Simulation summary

[r2SCAN ΔSCF] amorphous InGaZnO4, O atom (neighbours Ga at 1.84 Å (which has 4 O), Ga at 1.88 Å (4 O), In at 2.29 Å (6 O), Zn at 2.39 Å (5 O); 3.27 Å from the defect) at interstitial H (charge -1; as H on metal; nearest metals Ga at 1.5 Å, Zn at 2.3 Å, Ga at 2.5 Å, Ga at 2.9 Å and Zn at 3.0 Å) (remark: not checked against measurements; a learned potential made the glass; the structure isn't a minimum in HSE06; usually not the lowest form at this charge; without the cell's charged background, about 0.2 eV higher per unit of positive charge): core-level O 1s binding-energy shift (relative to its element's mean in the defect-free film) = 0.24 eV
[DD-PBE0] Cl_O in amorphous In-Ga-Zn-O (In:Ga:Zn = 1:1:2), at an O site originally bonded to Zn at 1.94 Å, Zn at 2.00 Å, In at 2.12 Å, Ga at 2.14 Å (remark: a learned potential made the glass; not checked against measurements; one site in one model): reaction energy of filling the O vacancy (negative if favourable) (from ½Cl2, charge 0 when empty and +1 when filled, Fermi level at the conduction band minimum) = -1.01 eV, reaction energy of filling the O vacancy (negative if favourable) (from ½Cl2, charge +2 when empty and +1 when filled, Fermi level at the conduction band minimum) = -3.00 eV
[DFT-LDA] (Mg, Ta)-codoped GaN in the rocksalt structure (33.3% and 16.7% of cation sites, respectively), stress-free, one quasi-random Ga24Mg16Ta8N48 cell (remark: the same calculation in r2SCAN+rVV10 missed its lab check): energy relative to the wurtzite phase = 169.4 meV per formula unit
[B2GP-PLYP-D3(BJ)//ωB97X-D3(BJ)] gas-phase dissociative electron attachment e⁻ + Pt(MeCp)Me → PtMe + MeCp⁻ (remark: not checked against measurements; a ground state's spin is unsure): thermochemical threshold energy at 0 K = 1.07 eV
[HSE] paratellurite (tellurium dioxide), titanium interstitial (remark: this charge state isn't settled): distance from the Ti atom to its nearest neighbour, O (charge +4) = 1.72 Å, distance from the Ti atom to its nearest neighbour, O (charge +2) = 1.80 Å, distance from the Ti atom to its nearest neighbour, O (charge 0) = 1.76 Å
[r2SCAN on r2SCAN+rVV10 geometries] Hf₂Si₂O₅N₂ in non-crystalline form, reaction Si-N + H2O → Si-OH + H-N of one molecule with one Si-N bond, at one 1.69 Å bond picked as typical, with the attacked Si bonded to 2 O and 2 N, and the leaving N to 3 Si at angles of 120° and 151° to the bond (remark: the same calculation in r2SCAN+rVV10 missed its lab check on reaction energies; a learned potential made the glass; other bonds change too; the search is unsure in glasses with a metal; the attacked bond doesn't fully break): reaction energy (from the free gas and the empty glass, negative if favourable) = 1.08 eV
[rev-vdW-DF2] reaction Hf(N(CH3)2)2* → Hf(CH3NCH2)(N(CH3)2)* + H* on Si-terminated HfSi(210) (axes b < c < a) (remark: this method missed its lab check; the barrier may be too low, as DFT didn't follow the whole path): activation barrier from the adsorbed reactant = 0.65 eV
[r²SCAN] amorphous Ga-Zn oxide (Ga:Zn = 2:1), O atom (of a hydroxyl; neighbours Ga at 1.90 Å (which has 4 O), Zn at 1.99 Å (4 O), Zn at 2.19 Å (4 O); H at 1.005 Å; 1.01 Å from the defect) at interstitial H (charge -1; as a hydroxyl; nearest metals Ga at 2.4 Å, Zn at 2.4 Å, Ga at 2.7 Å, Ga at 2.9 Å and Ga at 2.9 Å) (remark: such values missed their lab check; a learned potential made the glass; metals trap two of the electrons, and in HSE06 such forms are almost never as stable as charge +1; includes a lasting rearrangement of the glass): quadrupole coupling C_Q of ¹⁷O = -4.08 MHz, field-gradient asymmetry η = 0.85
[PBEsol on HSE06 geometries] monoclinic hafnium oxide [P2₁/c], aluminum–nitrogen complex (Al_Hf–N_O), charge -1, spin 1/2, on the O site with 3 Hf at a mean 2.08 Å, about C1 symmetry, nucleus: O with 4 Hf at 2.12 to 2.27 Å, 3.03 Å from the atom with the most spin (remark: this charge is never the stable one): isotropic ¹⁷O hyperfine coupling a = -4.46 MHz, axial ¹⁷O hyperfine coupling b (A∥ = a + 2b) = -2.38 MHz, quadrupole coupling eQVzz/h of ¹⁷O = -0.67 MHz, net spin on the atom (in its Voronoi cell) = 0.016 electrons
[transition-state theory on CCSD(T)//PBE0-D3(BJ)] gas-phase reaction Ge(iPr)Cl3 → GeHCl3 + propene (remark: not checked against measurements): log10 of the high-pressure rate constant in s⁻¹ (200 °C) = -27.6, log10 of the high-pressure rate constant in s⁻¹ (300 °C) = -20.5, log10 of the high-pressure rate constant in s⁻¹ (400 °C) = -15.4
[HSE] bixbyite yttrium oxide, substitutional lanthanum impurity at the yttrium site, on the 8a site with 6 O neighbours at a mean 2.28 Å (remark: the carriers may be the host's own; a charge may not be stable): zero phonon line (hole capture at charge -1) = 5.33 eV, relaxation energy (hole capture at charge -1) = 1.22 eV, mean phonon energy (hole capture at charge -1) = 51 meV, lower bound on the Huang Rhys factor (hole capture at charge -1) = 24.2, classical barrier to nonradiative capture (hole capture at charge -1) = 3.46 eV, emission peak if radiative (hole capture at charge -1) = 4.11 eV
[PBEsol ΔSCF on r2SCAN geometries] monoclinic ordered Hf₀.₅Zr₀.₅O₂ [Pc], aluminum–hydrogen complex (Al_Hf–Hᵢ), polar orthorhombic phase, Hf and Zr in alternate (001) planes, charge -2, atom: Zr with 1 H at 1.97 Å and 7 O at 2.04 to 2.39 Å, 2.0 Å from the defect (remark: such values missed their lab check, which had only other elements): core-level Zr 3d binding-energy shift (relative to the perfect crystal) = -0.59 eV